DFT results

formula  symmetry  method  remark  highest Γ-point phonon frequency [cm⁻¹]
AgO8P2Sr2  C2/m, #12  r2SCAN  without LO-TO splitting  1113